amorphous SiO2 with 4.1 OH/nm², reaction O-[C6H15Si]* + Hf(NMe2)4 → O-Hf(NMe2)3* + [C6H15Si]NMe2 (Hf(NMe2)4 = tetrakis(dimethylamido)hafnium) at a full inhibitor layer of butyl(dimethylamino)dimethylsilane (bound by SiMe2(nBu)(NMe2) + H* → SiC6H15* + C2H7N; 2.1 per nm²), 1.45 nm² surface unit cell | optB88-vdW//r2SCAN+rVV10 (remark: not checked against measurements; one patch of a glass that a learned potential made; the slab has a lower form) | reaction energy (from the separated reactants to the adsorbed products) 0.43 eV
β-Si3N4(0001) with 6.0 Si-H and 6.0 NH per nm², reaction Si-H* + BuSH → Si-SBu* + H2 (BuSH = butanethiol), 1.50 nm² cell | optB88-vdW//r2SCAN+rVV10 (remark: r2SCAN+rVV10 missed its lab check on barriers) | activation barrier (from the adsorbed state) 2.09 eV | transition-state energy (relative to the separated reactants) 1.41 eV
baddeleyite-type hafnium oxide, Pd(Hf), total spin moment of 0 μB in the 0 charge state and 1 μB in the -1 charge state | DD-r2SCAN (remark: the host also self-traps holes; such barriers missed their lab check, and real ones can be far lower) | classical capture barrier from the configuration-coordinate curves (hole capture at charge -1) 0.50 eV | Marcus capture barrier (hole capture at charge -1) 0.37 eV
SiH3N(C(CH3)(NCH(CH3)2))(CH(CH3)2) on the Co/Si-terminated CoSi2(110) surface | rev-vdW-DF2 (remark: this method missed its lab check on binding energies; some starts fell apart, so it may be short-lived) | harmonic free energy of adsorption at 10 Pa (200 °C) 0.68 eV | harmonic free energy of adsorption at 10 Pa (300 °C) 0.97 eV | harmonic free energy of adsorption at 10 Pa (400 °C) 1.26 eV
amorphous oxide with a metal composition of In:Ga:Zn = 5:1:3, O atom (bonded to 2 In, 1 Ga and 1 Zn; 2.79 Å from the defect) at interstitial H (charge +1; as a hydroxyl; nearest metals Zn at 2.6 Å, In at 2.8 Å, Zn at 2.8 Å, In at 2.9 Å and Ga at 3.0 Å) | r2SCAN meta-GGA (remark: such values missed their lab check; a learned potential made the glass; includes a lasting rearrangement of the glass) | quadrupole coupling C_Q of ¹⁷O -2.38 MHz | field-gradient asymmetry η 0.34
amorphous In-Zn oxide (In:Zn = 1:5), metal with a share of the trapped electrons at an O vacancy (charge 0) | HSE06 ΔSCF on r2SCAN geometries (remark: not checked against measurements; a learned potential made the glass; some sites may ionize in a larger cell) | core-level In 3d binding-energy shift (relative to its element's mean in the defect-free film, mean over 5 sites where that is In) -0.25 eV | core-level In 3d binding-energy shift (relative to its element's mean in the defect-free film, lowest of 5 sites where that is In) -0.58 eV | core-level In 3d binding-energy shift (relative to its element's mean in the defect-free film, highest of 5 sites where that is In) 0.11 eV | scatter (1σ) of the core-level In 3d binding-energy shift (over 5 sites where that is In) 0.28 eV | core-level Zn 2p binding-energy shift (relative to its element's mean in the defect-free film, mean over 9 sites where that is Zn) -0.11 eV | core-level Zn 2p binding-energy shift (relative to its element's mean in the defect-free film, lowest of 9 sites where that is Zn) -0.65 eV
H-Si(111) surface with each top Si atom singly terminated, etch step (*Si)Si(OH)3 + H2O(g) → *SiH + Si(OH)4(g) (H2O breaking the last Si-Si back bond; once the site has reacted with 2 H2O), 1.15 nm² supercell | HSE06-D3(BJ)//r2SCAN+rVV10 with a CCSD(T) cluster correction (remark: not checked against measurements; may include the relief of strain in an etched pit) | reaction energy (from the separated reactants to the separated products) -1.44 eV | reaction energy (from the separated reactants to the adsorbed products, before desorption) -1.90 eV | desorption energy of the gaseous product 0.46 eV
single N-for-O substitution in an amorphous InGaZnO4 model obtained by cooling at 270 K ps⁻¹, O site with d(O–Ga) = 1.82 Å and d(O–In) = 2.14, 2.32 Å in the defect-free cell | HSE06 hybrid DFT (remark: a learned potential made the glass; not checked against measurements, and a related check on crystals missed; one site in one model) | reaction energy of filling the O vacancy (negative if favourable) (from ½N2, charge 0 when empty and -1 when filled, Fermi level at the conduction band minimum) 0.47 eV | reaction energy of filling the O vacancy (negative if favourable) (from ½N2, charge +2 when empty and -1 when filled, Fermi level at the conduction band minimum) 0.58 eV
defect complex of an oxygen vacancy and an added fluorine atom near the a-HfO2/a-SiO2 heterointerface, 0.3 Å from interface 1 on the amorphous HfO2 side | HSE06 hybrid DFT (remark: one site in one model; a lower structure may be missing; its depth differs with its charge; not checked against measurements) | passivation reaction energy (negative if exothermic) exchanging atoms with F2 molecules (Fermi level at mid-gap of amorphous HfO2) -4.88 eV | passivation reaction energy (negative if exothermic) from HF, releasing 1/2 H2 (Fermi level at mid-gap of amorphous HfO2) -1.98 eV
HfO2 with the monoclinic P21/c structure, Gd acceptors on 6.25% of the cation sublattice, O-site vacancies (1.56%) providing charge compensation, on a (111) polar-phase template at +2% epitaxial strain, in its own energetically favored orientation, one Hf30Gd2O63 quasirandom configuration | r2SCAN+rVV10 | effective coordination number of Gd 6.7 | mean bond length of Gd 2.287 Å | effective coordination number of Hf 6.6 | mean bond length of Hf 2.120 Å | effective coordination number of O 3.3 | mean bond length of O 2.124 Å
gaseous Co(O)H2⁻, triplet, anion of: dihydridooxocobalt | ωB97X-D3(BJ) (remark: a ground state's spin is unsure) | zero-point energy 0.346 eV
gas-phase ion-pair formation e⁻ + ZrCpCl3 → ZrCpCl2⁺ + Cl⁻ + e⁻ | PBE0-D3(BJ)//ωB97X-D3(BJ) (remark: not checked against measurements) | thermochemical threshold energy at 0 K 8.03 eV